Simulation summary

DFT (LDA) gives Ba2ScSbS6 in Fm-3m a formation energy per atom of -1.42 eV atom⁻¹.
PBE+U gives 6H-perovskite Ba3FeIr2O9 a formation energy per atom of -2.17 eV atom⁻¹.
SevenNet-0 (machine-learned potential) predicts that SbTaBi2I2 in P-6m2 (remark: doubtful: it includes the strain energy of another functional's geometry) has a formation energy per atom of 0.18 eV atom⁻¹.
PET-OMat-S (machine-learned potential) predicts that Mo2ZrTiN4 in Pmm2 has a formation energy per atom of -0.98 eV atom⁻¹.
DFT (r2SCAN) gives Cd4Rh2HgSi in R3m (remark: doubtful: it includes the strain energy of another functional's geometry) a formation energy per atom of -0.03 eV atom⁻¹.
DFT (PBE) predicts that InGaAlSb3 in Imm2 has a formation energy per atom of -0.14 eV atom⁻¹.
DFT (PBE) predicts that ScAlN2 in C2/m (remark: doubtful: it includes the strain energy of another functional's geometry) has a formation energy per atom of -1.48 eV atom⁻¹.
PBE+U gives NaEuHf2F11 in I4/m a formation energy per atom of -4.02 eV atom⁻¹.